Simulation summary

- B3 Co1 Mo3 [Cmcm], (130) surface, terminated by 2 B, with Mo<sub>2</sub>B beneath: r2SCAN work function φ 4.78 eV
- Ca1 Pt2 Si2 [P4/nmm], (101) surface, terminated by half a plane of Ca, with PtSi beneath: r2SCAN work function φ 3.38 eV